Calculations on an As atom (bonded to 3 O) of gaseous triethoxyarsine (As(OEt)3) (isolated molecule) with HSE06 ΔSCF on r²SCAN+rVV10 geometries (remark: its lab check passed, but lacked some of these elements; its calibration, in a metal, may not carry over) yield an As 3d5/2 binding energy (referenced to the vacuum level, calibrated to one measured line) of 49.63 eV.
With r²SCAN ΔSCF on r²SCAN+rVV10 geometries, we obtain for an As atom (bonded to 3 H, and to Zn of the surface) of intact adsorbed AsH3 on bare amorphous InGaZnO4 (coverage 0.86 per nm²) (remark: its lab check passed, but had no case like this; one small patch, and a learned potential made the glass; its calibration, in a metal, may not carry over) a binding energy E$_{b}$ of the arsenic 3d5/2 level with respect to the vacuum level of the surface without adsorbates (calibrated to one measured line) of 49.67 eV.
Calculations on an As atom (bonded to 2 H and C) of gaseous (tert-butyl)arsine (AsH2(tBu)) (isolated molecule) with PBEsol ΔSCF on r²SCAN+rVV10 geometries (remark: its lab check passed, but lacked some of these elements; its calibration, in a metal, may not carry over) yield an As 3d5/2 binding energy (referenced to the vacuum level, calibrated to one measured line) of 47.91 eV.
With RPBE ΔSCF on r²SCAN+rVV10 geometries, we obtain for an As atom (bonded to 3 H) of gaseous arsine (AsH3) (isolated molecule) (remark: its lab check passed, but lacked some of these elements; its calibration, in a metal, may not carry over) an As 3d5/2 binding energy (referenced to the vacuum level, calibrated to one measured line) of 48.92 eV.
Calculations on an As atom (bonded to 3 Ir of the surface) of reacted AsH3 (split into As (on Ir) and 3 × H (on Ir)) on bare Ir(111) (coverage 0.98 per nm²) with r²SCAN ΔSCF on r²SCAN+rVV10 geometries (remark: its lab check passed, but had no case like this; its calibration, in a metal, may not carry over; other products may be lower) yield an As 3d5/2 binding energy (referenced to the Fermi level, calibrated to one measured line) of 40.65 eV.